| crystal | system | theory | remark | result |
|---|---|---|---|---|
| SiO₂/Si₃N₄ | interstitial O (charge -2; 0.8 Å into the amorphous SiO2 from the interface; nearest its centre are O at 0.0 Å, Si at 1.6 Å and Si at 1.7 Å) in a stack | PBEsol on HSE06 geometries | atoms' shifts narrowly missed their lab check; one small model of the interface; atoms move off their sites | initial-state Si 2p XPS shift produced by the defect at a single atomic site 1.6 Å from its center -1.42 eV; initial-state Si 2p XPS shift produced by the defect at a single atomic site 1.7 Å from its center -1.77 eV; defect-induced chemical shift of the oxygen 1s binding energy (initial state, one atom, lower-valued of 2 environments at 2.4 Å from the defect centre) -2.88 eV; initial-state ΔBE(O 1s) due to the defect (single atom, higher ΔBE of 2 site types 2.4 Å from defect center) -2.45 eV; initial-state O 1s XPS shift produced by the defect at a single atomic site 2.5 Å from its center -1.26 eV; initial-state O 1s XPS shift produced by the defect at a single atomic site 2.6 Å from its center -1.05 eV |
| SiO2 on Si(001) under 1.5% biaxial compression | Si vacancy (charge -2; 7.7 Å into the Si from the interface; nearest its centre are Si at 1.1 Å, Si at 2.1 Å and Si at 2.1 Å) in a stack | PBEsol on HSE06 geometries | atoms' shifts narrowly missed their lab check; one small model of the interface | defect-induced chemical shift of the silicon 2p binding energy (initial state, one atom, lower-valued of 2 environments at 3.5 Å from the defect centre) -0.73 eV; initial-state ΔBE(Si 2p) due to the defect (single atom, higher ΔBE of 2 site types 3.5 Å from defect center) -0.32 eV; change in Si 2p binding energy on introducing the defect (initial-state model, 2-atom average at 3.6 Å from the defect centre) -0.39 eV; change in Si 2p binding energy on introducing the defect (initial-state model, 5-atom average at 3.8 Å from the defect centre) -0.62 eV; initial-state Si 2p XPS shift produced by the defect at a single atomic site 3.9 Å from its center -0.68 eV; initial-state Si 2p XPS shift produced by the defect at a single atomic site 4.3 Å from its center -0.48 eV |
| HfO2/SiO2 on Si0.75Ge0.25(001) strained to Si | Si vacancy with added 2 H (charge 0; 2.5 Å into the Si0.75Ge0.25 from the Si0.75Ge0.25/SiO2 interface at the channel's upper face; nearest its centre are H at 0.9 Å, H at 0.9 Å and Si at 2.3 Å) in a stack | PBEsol on HSE06 geometries | atoms' shifts narrowly missed their lab check; one small model of the interface; the alloy is an ordered stand-in | initial-state Si 2p XPS shift produced by the defect at a single atomic site 4.3 Å from its center -0.09 eV; initial-state Si 2p XPS shift produced by the defect at a single atomic site 4.4 Å from its center -0.08 eV; initial-state Si 2p XPS shift produced by the defect at a single atomic site 4.5 Å from its center -0.10 eV |
| Si₄O₅N₂ on (001)-oriented Si | N vacancy (charge 0; spin moment 1 μB; 0.4 Å into the amorphous Si4O5N2 from the interface; nearest its centre are Si at 1.4 Å, Si at 1.5 Å and Si at 2.0 Å) in a stack | PBEsol on HSE06 geometries | atoms' shifts narrowly missed their lab check; one small model of the interface | initial-state Si 2p XPS shift produced by the defect at a single atomic site 1.4 Å from its center 0.18 eV; initial-state Si 2p XPS shift produced by the defect at a single atomic site 1.5 Å from its center 0.15 eV; initial-state Si 2p XPS shift produced by the defect at a single atomic site 2.0 Å from its center -0.36 eV; initial-state O 1s XPS shift produced by the defect at a single atomic site 2.3 Å from its center 0.20 eV; initial-state N 1s XPS shift produced by the defect at a single atomic site 2.3 Å from its center 0.29 eV; initial-state O 1s XPS shift produced by the defect at a single atomic site 2.6 Å from its center 0.02 eV |